[r2SCAN+rVV10] trigonal V2SnI6 (P-31m) (remark: the magnetic order is undecided): magnetic moment = 0.67 μB per atom
[r2SCAN+rVV10] monoclinic ordered Hf0.5Zr0.5Se2 (P2/m): magnetic moment = 0.00 μB per atom
[PBEsol] hexagonal Sc3GeSi4 (P-6): magnetic moment = 0.00 μB per atom
[r2SCAN] monoclinic Nb4MgLi2O8 (P2/m): magnetic moment = 0.00 μB per atom
[r2SCAN] tetragonal Ir4NdB4 (P42/n) (remark: 4f moments left out): magnetic moment = 0.00 μB per atom
[r2SCAN] rhombohedral Sn7BeLa14Ca6O42 (R3): magnetic moment = 0.00 μB per atom
[r2SCAN+rVV10] tetragonal Bi2SnGa2 (I4/mmm): magnetic moment = 0.00 μB per atom
[r2SCAN] monoclinic Sc3AgS4Cl2 (C2/m): magnetic moment = 0.00 μB per atom
[r2SCAN] triclinic NbGa24B7N32 (P1): magnetic moment = 0.00 μB per atom
[r2SCAN] tetragonal Hf2Lu2Ba5O11F2 (I4/mmm): magnetic moment = 0.00 μB per atom
[r2SCAN+U] Ge2MoO6 (C2/c): magnetic moment = 0.22 μB per atom
[HSE06+D3] monoclinic Ba3SnP8F48 (Cm): magnetic moment = 0.00 μB per atom
[r2SCAN+rVV10] Pb2Bi2Cu2O4TeSe (Pmma): magnetic moment = 0.00 μB per atom
[r2SCAN+rVV10] MoIn26P26Cl (R3m): magnetic moment = 0.00 μB per atom
[r2SCAN] tetragonal Y4Ca2O4TeF6 (I4/mmm): magnetic moment = 0.00 μB per atom
[r2SCAN] orthorhombic Au5Ca6Sb (Immm): magnetic moment = 0.00 μB per atom